Calculations on orthorhombic Ga2BN3 in Amm2, orthorhombic with HSE06+BSE yield a n(589 nm) with excitonic effects of 2.342.
With HSE06+BSE, we obtain for LaLuGa2O6 in R32 a n(589 nm) with excitonic effects of 2.167.
Calculations on orthorhombic Ga2GeO5 in Cmcm, orthorhombic with HSE06+BSE yield a n(589 nm) with excitonic effects of 1.978.
Calculations on cubic BaCaY4O8 in F-43m, cubic with HSE06+BSE yield a n(589 nm) with excitonic effects of 2.008.
With HSE06+BSE, we obtain for tetragonal ordered In0.2Al0.8N in I4/m, tetragonal a n(589 nm) with excitonic effects of 2.438.
Calculations on Na2CdSiSe3S in Cm with HSE06+BSE yield a n(589 nm) with excitonic effects of 2.686.
With HSE06+BSE, we obtain for monoclinic YLuGe2O7 in C2, monoclinic a n(589 nm) with excitonic effects of 1.916.
Calculations on MgAlGaHfO6 in R3 with HSE06+BSE yield a n(589 nm) with excitonic effects of 1.993.
With HSE06+BSE, we obtain for tetragonal SbH4Br in P4/nmm, tetragonal a n(589 nm) with excitonic effects of 2.338.
With HSE06+BSE, we obtain for monoclinic Mg3S2Se in Cm, monoclinic a n(589 nm) with excitonic effects of 2.269.
Calculations on orthorhombic Ba2SnO4 in Ama2, orthorhombic with HSE06+BSE yield a n(589 nm) with excitonic effects of 1.980.
With HSE06+BSE, we obtain for rhombohedral ZnHfO3 in R3c, rhombohedral a n(589 nm) with excitonic effects of 2.151.
Calculations on ScInGaAlO6 in R3 with G0W0+BSE yield a n(589 nm) with excitonic effects of 2.052.
With HSE06+BSE, we obtain for monoclinic Ba2GeO4 in P21/m, monoclinic a n(589 nm) with excitonic effects of 1.930. Experimentally, Ba2GeO4 (orthorhombic, Pnma) has a refractive index of 1.83 (at 589 nm, least principal value).
Calculations on tetragonal SrGa2S4 in I422, tetragonal with HSE06+BSE yield a n(589 nm) with excitonic effects of 2.480.
With HSE06+BSE, we obtain for Sr2GeO4 in Fddd a n(589 nm) with excitonic effects of 1.858.
With G0W0+BSE, we obtain for monoclinic Mg2Sn2GeO8 in C2, monoclinic a n(589 nm) with excitonic effects of 1.862.
Calculations on tetragonal ordered Sc0.5Al0.5N in P-4m2, tetragonal with HSE06+BSE yield a n(589 nm) with excitonic effects of 2.468.